With AM05, we obtain for a film, in (100) orientation, of RhCo (~8 Å slab cut parallel to {0001} of the hexagonal parent structure, with Ru occupying the outermost Co sites) a net magnetic moment μ of 0.41 μB/atom. Calculations on ordered CoNiGe<sub>0.5</sub>Si<sub>1.5</sub> (space group #38) with LAK yield a net magnetic moment μ of 0.14 μB/atom. Calculations on VSn<sub>2</sub>S<sub>3</sub>Se<sub>3</sub> (space group #8) with DFT-LDA yield a net magnetic moment μ of 0.03 μB/atom. With DFT (PBE), we obtain for Co<sub>3</sub>Tc (space group #221) a net magnetic moment μ of 0.45 μB/atom. Calculations on the (110) Mn<sub>2</sub>PdNi surface (space group #123) (slab thickness = 6.1 Å) with DFT (PBEsol) yield a net magnetic moment μ of 2.22 μB/atom. Calculations on Na<sub>2</sub>IrO<sub>3</sub> (space group #12) with DFT (PBE) yield a net magnetic moment μ of 0.17 μB/atom. Calculations on the (110) L10 FePd surface (space group #123) (slab thickness = 9.4 Å) with DFT (PBE) yield a net magnetic moment μ of 1.69 μB/atom. With DFT (PBE), we obtain for the (100) LiMnAsO<sub>4</sub> surface (space group #82) (slab thickness = 5.0 Å) a net magnetic moment μ of 0.71 μB/atom. Calculations on the (101) surface of KNi2S2 (space group I4/mmm) (7.3 Å film) with r2SCAN meta-GGA (remark: doubtful) yield a net magnetic moment μ of 0.39 μB/atom. Calculations on a film, in (001) orientation, of CoO (~12 Å thick, outermost Co replaced by Mn) with DFT (PBEsol) yield a net magnetic moment μ of 1.73 μB/atom. Calculations on PdNi (space group #12) with DFT (PBEsol) yield a net magnetic moment μ of 0.52 μB/atom. With revPBE, we obtain for a film, in (111) orientation, of Ni<sub>3</sub>Fe (~8 Å thick, outermost Ni replaced by Pt) a net magnetic moment μ of 1.09 μB/atom. With DFT (PBEsol), we obtain for the (10-10) CoCu surface (space group #164) (slab thickness = 8.6 Å) a net magnetic moment μ of 0.80 μB/atom. Calculations on the (010) ScMnNi<sub>2</sub>P<sub>2</sub> surface (space group #26) (slab thickness = 6.9 Å) with DFT (PBE) yield a net magnetic moment μ of 0.47 μB/atom. With DFT (PBEsol), we obtain for Ag3Cr3Se2STe3 (space group Cm) a net magnetic moment μ of 0.75 μB/atom. With DFT-LDA, we obtain for the (10-10) hexagonal MnTe surface (slab thickness = 3.7 Å) (remark: not the ground state) a net magnetic moment μ of 2.07 μB/atom.